Simulation summary

According to DD-r²SCAN, a Tc dopant on a Zr site in baddeleyite (ZrO2) (total spin moment of 2 μB in the -3 charge state and 1 μB in the -4 charge state, with a metastable structure in the -3 charge state) (remark: one charge is never the lowest (negative U); the carrier changes its orbital on the way; one vibration describes it poorly; from an extrapolated curve; such barriers missed their lab check, and real ones can be far lower) has a classical activation energy for electron capture at charge -3, from the CC diagram of 0.23 eV.
At the rev-vdW-DF2//r²SCAN+rVV10 level, the removal of one surface atom as H2O(g) on initially bare α-MoO3(010) slab carrying 5.4 adsorbed HF per nm² (A = 1.29 nm² per surface cell) (remark: not checked against measurements; a rebuilt layer, which a real surface needn't reach; an upper bound; the slab may be too thin) shows a ΔE_removal at the most favorable site found, with any ligands drawn from the surface of 0.86 eV.
According to PBEsol on r²SCAN geometries, vacancy-assisted Mg migration in Ta2N (space group P-31m) (on the Ta sublattice, in a pair with one Ta vacancy) (remark: not checked against measurements) has a binding energy of the solute–vacancy pair (positive values mean binding) of 0.05 eV.
At the r²SCAN+rVV10 on rev-vdW-DF2 geometries level, an ordered monolayer of the carboxylic acid C11H5F17O2 (R-COOH → RCOO* + ½ H2, R = 1H,1H,2H,2H-perfluorodecyl) on bare Pt(111) (3.75 molecules per nm², 1 per cell) (remark: not checked against measurements) shows a grafting energy per molecule from the vapour onto the ungrafted surface (favourable when negative) of -1.30 eV and a φ (uncoated substrate) of 5.84 eV.
At the HSE06 level, Ga/V co-doped tetragonal ZrO2 (P42/nmc) with 3.12% Ga and 3.12% V on the cation sites (fully relaxed Zr30GaVO64 supercell, one special quasi-random structure) (remark: the same calculation in r2SCAN+rVV10 missed its lab check) shows a direction-averaged clamped-strain static permittivity of 46.2, a minimum principal static dielectric constant (clamped, constant strain) of 19.8, a median principal value of the static relative permittivity tensor, constant strain of 56.9 and a highest principal static k value at fixed strain of 61.7.
At the PBE0-D3(BJ)//ωB97X-D3(BJ) level, the product complex of the gas-phase reaction CoCp2 + Si(NH2)4 → Co(NH2)Cp + Si(NH2)3(cyclo[CHCHCHCHCH]) (doublet; second reactant: a molecular model of an amino group; surface modeled: silicon nitride) (remark: not checked against measurements) shows a ΔH(298 K) relative to separated reactants of 85.0 kJ/mol.
According to r²SCAN with half a core hole, an O atom (neighbours Zn at 2.05 Å (which has 4 O), In at 2.06 Å (4 O), In at 2.16 Å (6 O), In at 2.24 Å (5 O)) in amorphous ternary oxide containing indium and zinc in a mole ratio of 2 to 1 (defect-free, melt-quenched sample 1, broadened by 1 eV, energy scale aligned to the experimental peak of ZnO) (remark: not checked against measurements; a learned potential made the glass) has an absolute height of the 1st of 3 peaks in the oxygen K-edge absorption spectrum of 0.73 Mb, an O K-edge XANES peak height (absolute cross section, 2nd of 3 peaks) of 0.94 Mb and an O K-edge XANES intensity at the top of peak 3 of 3 (as a cross section) of 1.05 Mb.
At the HSE06 level, vacant O site near the junction of GeO2 with the (110) surface of Ge (within a-GeO2, 5.2 Å beyond interface 1, first shell of 2 Ge) (remark: one site in one model; one charge is only metastable; this method missed its lab check) shows a trap energy ET − EV for the +2/0 transition, with respect to the a-GeO2 valence band of 2.30 eV, a (+2/0) charge transition level below the CBM of amorphous GeO2 of 2.88 eV, a Fermi energy relative to the Ge VBM at which charge states +1 and 0 are equally stable of -1.66 eV, a (+1/0) charge transition level below the CBM of Ge of 2.32 eV, a trap energy ET − EV for the +1/0 transition, with respect to the a-GeO2 valence band of 1.63 eV and a (+1/0) charge transition level below the CBM of amorphous GeO2 of 3.56 eV.